Simulation summary

compound, symmetry, system, theory, remark, result
AuSn2Bi3, Cc, -, PET-MAD-S 1.6 (machine-learned potential), -, E_f 0.12 eV atom⁻¹
TaRh, P21/m, -, r2SCAN meta-GGA, -, average volume per atom 15.8 Å3/atom
Pd2PtTeS4Se, "P1, #1", -, r²SCAN+D3(BJ), -, density of states N(E) averaged over approximately E_F ± 0.4 eV 0.327 states/eV per atom; maximum phonon frequency at Γ (simulation cell) 320.0 1/cm; alloy formation enthalpy from the R3 parent compounds Pt3TeS4Se and Pd3TeS4Se 4.131 meV per atom
Ga4SnSb2Te, "I-42m, #121", -, PET-OMAD-S (machine-learned potential), -, average volume per atom 28.9 Å3/atom
Sr2ScO3Cl, "P4/nmm, #129", -, DFT-LDA, doubtful: it includes the strain energy of another functional's geometry, E_f -3.39 eV atom⁻¹
GeClI, "Pnma, #62", -, HSE06 hybrid DFT, -, calculated energy band gap 3.22 eV
Hf2Sn, "I4/mcm, #140", -, r2SCAN meta-GGA, -, lowest zone-centre optic mode frequency (negative when imaginary) 34.65 1/cm
BaYCuS3, Cmcm, +3.38% shear strain between [001] and [010], HSE06 hybrid DFT, -, calculated E_g^dir 2.397 eV; energy difference ΔE with respect to the unstrained lattice 0.807 meV per atom; shear stress τ 0.352 GPa
chalcopyrite LiInSe2, I-42d, -, HSE06 hybrid DFT, -, E_f -1.01 eV atom⁻¹
BaIr2O6, "P-31m, #162", -, r2SCAN meta-GGA, -, average volume per atom 15.1 Å3/atom
RhPt2Al2, "C2/m, #12", -, HSE06 hybrid DFT, -, calculated energy band gap 0.00 eV
PbGeSi2O8, "Immm, #71", -, DFT (PBEsol), without LO-TO splitting, top zone-centre optical mode 849 1/cm
Ag5In, "R32, #155", -, DFT (PBEsol), -, E_f -0.05 eV atom⁻¹
BaCuGe3, I4mm, -, r2SCAN meta-GGA, -, lowest zone-centre optic mode frequency (negative when imaginary) 100.4 1/cm
Cd2Zn2S3Se, Cmm2, "+3.6% uniaxial strain along [010], other dimensions held", DFT (PBEsol), -, energy difference ΔE with respect to the unstrained lattice 9.105 meV per atom; uniaxial stress σ (positive in tension) 3.507 GPa
ordered MgS0.4Te0.6, "I-4m2, #119", -, HSE06 hybrid DFT, doubtful: it includes the strain energy of another functional's geometry, E_f -1.22 eV atom⁻¹
Pd2CdCu3, "P4/mmm, #123", -, r²SCAN+SOC, -, density of states N(E) averaged over approximately E_F ± 0.2 eV 0.278 states/eV per atom
MgY2Cu, P4mm, on the lattice of MgY2Ag, WC, -, total magnetic moment per atom 0.00 μB per atom
Co4Al3Ge, "Pmmm, #47", -, DFT (PBEsol), -, calculated energy band gap 0.00 eV
Hf3TeS2H3Br3, "Cm, #8", -, r²SCAN+D3(BJ), -, mean S–neighbor distance (6 nearest neighbors) 2.593 angstrom; mean Te–neighbor distance (6 nearest neighbors) 2.880 angstrom
TiNbV4, "F-43m, #216", lattice fixed to that of TiNbCr4, SevenNet-0 (machine-learned potential), -, lowest zone-centre optic mode frequency (negative when imaginary) 133.8 1/cm
In3GaAs3Sb, "Pm, #6", -, HSE06 hybrid DFT, -, E_f -0.30 eV atom⁻¹
SrCaNI, "R-3m, #166", -, PET-OMAD-S+D3(BJ) (machine-learned potential), -, lowest zone-centre optic mode frequency (negative when imaginary) 55.08 1/cm
Mg2SrS3, "P-3m1, #164", -, r2SCAN meta-GGA, -, second-order elastic constant C13 39.48 GPa; second-order elastic constant C33 134.4 GPa; second-order elastic constant C44 45.95 GPa; ν_VRH 0.244; longitudinal wave speed c_L in a polycrystal 6.327 km s⁻¹; transverse wave speed c_T in a polycrystalline solid 3.680 km s⁻¹